DFT results

layered hexagonal (held flat) AlN with As on 2.08% of the anion sites, Al48N47As supercell, cell shape and volume relaxed to zero stress by HSE06 on r2SCAN+rVV10 geometries (remark: not checked against measurements) => energy relative to the wurtzite phase 248.8 meV per formula unit
planar-constrained hexagonal h-AlN with 8.33% of the cations replaced by Fe, cell and ions relaxed to zero stress, single Al44Fe4N48 SQS cell by HSE06 on r2SCAN+rVV10 geometries (remark: not checked against measurements) => energy relative to the wurtzite phase 207.1 meV per formula unit
ZnO with dual cation substitution by Na (8.33%) and Sc (8.33%) in the layered-hexagonal (h-BN-type) phase, layers held planar, cell and ions relaxed to zero stress, single Zn40Na4Sc4O48 SQS cell by r2SCAN+rVV10 (remark: not checked against measurements) => energy relative to the wurtzite phase 46.7 meV per formula unit
AlN with dual cation substitution by Ga (8.33%) and Gd (8.33%) in the layered-hexagonal (h-BN-type) phase, layers held planar, cell and ions relaxed to zero stress, single Al40Ga4Gd4N48 SQS cell by GGA-PBEsol (remark: not checked against measurements) => energy relative to the wurtzite phase 223.6 meV per formula unit
cubic rocksalt (B1) ZnO doped with tin on 2.08% of the cation sites, charge-balanced by vacancies on 2.08% of the cation sites, cell and ions relaxed to zero stress, single Zn46SnO48 SQS cell by r²SCAN (remark: the same calculation in r2SCAN+rVV10 missed its lab check) => energy relative to the wurtzite phase 161.9 meV per formula unit
zinc blende Al0.75Sc0.25N with Si on 8.33% of the cation sites and C on 8.33% of the anion sites, stress-free, one quasi-random Al32Sc12Si4C4N44 cell by HSE06 on r2SCAN+rVV10 geometries (remark: not checked against measurements) => energy relative to the wurtzite phase 107.2 meV per formula unit
GaN with dual cation substitution by Zn (6.25%) and W (2.08%) in the layered-hexagonal (h-BN-type) phase, layers held planar, cell and ions relaxed to zero stress, single Ga44Zn3WN48 SQS cell by r2SCAN+rVV10 (remark: not checked against measurements) => energy relative to the wurtzite phase 429.7 meV per formula unit
AlN with dual cation substitution by Li (2.08%) and Ti (4.17%) in the layered-hexagonal (h-BN-type) phase, layers held planar, cell and ions relaxed to zero stress, single Al45Ti2LiN48 SQS cell by HSE06 on r2SCAN+rVV10 geometries (remark: not checked against measurements) => energy relative to the wurtzite phase 167.4 meV per formula unit
(In, La)-codoped AlN in the rocksalt structure (8.33% and 8.33% of cation sites, respectively), cell and ions relaxed to zero stress, single Al40In4La4N48 SQS cell by r²SCAN (remark: the same calculation in r2SCAN+rVV10 missed its lab check) => energy relative to the wurtzite phase 539.7 meV per formula unit
Zn0.67Mg0.33O in the flat-layer P6_3/mmc-type hexagonal structure (planarity imposed), cation sites 2.08% occupied by Ce and 2.08% vacant for charge neutrality, cell and ions relaxed to zero stress, single Zn30Mg16CeO48 SQS cell by r2SCAN+rVV10 (remark: not checked against measurements) => energy relative to the wurtzite phase 47.4 meV per formula unit
GaN with dual cation substitution by Li (16.7%) and Nb (16.7%) in the layered-hexagonal (h-BN-type) phase, layers held planar, cell and ions relaxed to zero stress, single Ga32Li8Nb8N48 SQS cell by HSE06 on r2SCAN+rVV10 geometries (remark: not checked against measurements; a structure has almost no gap, so the k-mesh may be too coarse) => energy relative to the wurtzite phase 171.3 meV per formula unit
rock salt Zn0.67Mg0.33O with Sc on 8.33% of the cation sites and compensating vacancies on 4.17% of the cation sites, stress-free, one quasi-random Zn26Mg16Sc4O48 cell by DFT-LDA (remark: the same calculation in r2SCAN+rVV10 missed its lab check) => energy relative to the wurtzite phase -43.0 meV per formula unit
Al0.75Sc0.25N in the layered hexagonal form with layers held flat, 2.08% of cation sites and 2.08% of N sites vacant as compensating vacancies, cell and ions relaxed to zero stress, single Al35Sc12N47 SQS cell by r2SCAN+rVV10 (remark: not checked against measurements) => energy relative to the wurtzite phase 82.9 meV per formula unit
cubic zinc-blende Al0.75Sc0.25N with 8.33% of the cations substituted by Ca and 8.33% by Hf, cell and ions relaxed to zero stress, single Al28Sc12Hf4Ca4N48 SQS cell by r2SCAN+rVV10 (remark: not checked against measurements) => energy relative to the wurtzite phase 127.8 meV per formula unit
(Li, Hf)-codoped AlN in the rocksalt structure (12.5% and 25% of cation sites, respectively), cell and ions relaxed to zero stress, single Al30Hf12Li6N48 SQS cell by r2SCAN+rVV10 (remark: this method missed its lab check) => energy relative to the wurtzite phase 67.5 meV per formula unit
ZnO in the flat-layer P6_3/mmc-type hexagonal structure (planarity imposed), cation sites 4.17% occupied by Y and 2.08% vacant for charge neutrality, cell and ions relaxed to zero stress, single Zn45Y2O48 SQS cell by r2SCAN+rVV10 (remark: not checked against measurements) => energy relative to the wurtzite phase 110.8 meV per formula unit